Simulation summary

1. monoclinic As1 In2 P1 (Cm): PW91 volume 28.0 Å³/atom